Crystal, Symmetry, Case, Theory, Remark, Result
Sn2Ni3Ag2, R-3m, -, AM05, -, density of states within about 0.2 eV of the Fermi energy 0.459 states/eV per atom
K2GaScO4, P2/m, -, r²SCAN+D3(BJ), -, "frequency of the lowest Γ-point optical mode (negative values denote imaginary frequencies) 123.7 cm⁻¹; orientationally averaged electronic relative permittivity ε_r,∞ 3.590; directionally averaged long-wavelength refractive index 1.895"
Zn2HgS2Te, Imm2, -, r2SCAN meta-GGA, -, enthalpy of formation -0.59 eV atom⁻¹
BaP2, I41/amd, -, r2SCAN meta-GGA, -, D_calc 4.394 g/cm3; avg. NN distance r_NN 2.630 angstrom; a-axis length 4.008 angstrom; unit cell dimension c 18.75 angstrom; average distance from the P site to its first coordination shell 2.262 angstrom
Sr3Ca3GeO8, C2/m, +1.5% biaxial strain in the (001) plane, rigid-ion Morse (force field), -, ΔE vs. the undeformed cell 4.374 meV per atom; average in-plane stress (tensile positive) 2.911 GPa
SrMgZnIn2, I-4m2, -, r2SCAN meta-GGA, -, "ρ_ab (phonon-limited, 300 K) 20.49 μΩ cm; ρ_ph(300 K) along c 16.75 μΩ cm; electron-phonon mass enhancement parameter λ 0.469; electron mean free path (EMFP) at 300 K 8.224 nm"
SnZr2S3Se3, P3m1, -, rVV10, -, atomic volume 24.7 Å3/atom
ordered Zr0.5Ti0.5TaSi, P4mm, -, WC, -, density of states within about 0.2 eV of the Fermi energy 0.476 states/eV per atom
ordered MoGe0.4Si0.6, P4/mmm, -, PET-OMAD-S (machine-learned potential), without LO-TO splitting, top zone-centre optical mode 311 cm⁻¹
GaIn2PdIr2, I4mm, -, AM05, doubtful: it includes the strain energy of another functional's geometry, mixing enthalpy with respect to P4/mmm Ir2PdGa3 and P4/mmm Ir2PdIn3 30.42 meV per atom
Ir3Te8, R-3, -, DFT (PBEsol), -, atomic volume 24.0 Å3/atom
HgLi2SiSe2Te2, Fmm2, -, r2SCAN meta-GGA, -, frequency of the lowest Γ-point optical mode (negative values denote imaginary frequencies) 21.41 cm⁻¹
Al3P2Sb, P-4m2, -, PET-MAD-S 1.6 (machine-learned potential), -, enthalpy of formation -0.52 eV atom⁻¹
Mo5Ti, P-3m1, -, DFT-LDA, doubtful, density of states within about 0.2 eV of the Fermi energy 0.517 states/eV per atom
antiperovskite InLa3O, -, at 1.5 GPa, HSE06 hybrid DFT, -, density of states within about 0.2 eV of the Fermi energy 0.471 states/eV per atom
Cu2MgGeTe4, I-42m, +3% equibiaxial strain in (001), MACE-MPA-0 (machine-learned potential), -, frequency of the lowest Γ-point optical mode (negative values denote imaginary frequencies) 49.86 cm⁻¹
Ba3SiS4O, R3m, -, DFT (PBEsol), -, "orientationally averaged electronic relative permittivity ε_r,∞ 4.716; directionally averaged long-wavelength refractive index 2.172; Δn (n_e − n_o) -0.163"
NiLaCa2Sr, P4/mmm, -, SevenNet-l3i5 (machine-learned potential), -, "C44 9.28 GPa; Poisson's ratio (Voigt–Reuss–Hill average) 0.351; speed of sound (longitudinal, polycrystalline) 3.603 km s⁻¹; transverse acoustic velocity v_T in polycrystalline form 1.728 km s⁻¹; θ_D^el 174.4 K"
Ga2SiS, I-42d, +1% uniaxial strain along [100], DFT-LDA, -, ΔE vs. the undeformed cell 0.423 meV per atom; axial stress under uniaxial loading (tensile positive) 0.683 GPa
CrPbF6, R-3, -, DFT (PBEsol), doubtful, D_calc 5.050 g/cm3; a-axis length 5.370 angstrom; unit cell dimension c 14.74 angstrom
Ga3N2As, P3m1, -1% equibiaxial strain in (10-10), r2SCAN meta-GGA, -, unit cell dimension c 16.99 angstrom; D_calc 5.968 g/cm3; avg. NN distance r_NN 2.038 angstrom; minimum first-shell distance around As 2.286 angstrom; longest As–neighbour distance in the first coordination sphere 2.441 angstrom; out-of-plane strain ε_⊥ for the (10-10) orientation 0.708 %
W10MoNb, P-1, -, r²SCAN+SOC, doubtful: it includes the strain energy of another functional's geometry, enthalpy of formation -0.02 eV atom⁻¹
Si3C, P3m1, at 9 GPa, r2SCAN meta-GGA, doubtful: the cell's symmetry or starting geometry may have kept it from a lower structure, density of states within about 0.4 eV of the Fermi energy 0.279 states/eV per atom
In2Al2N3As, Pm, -2% biaxial strain in the (001) plane, HSE06 hybrid DFT, -, atomic volume 14.9 Å3/atom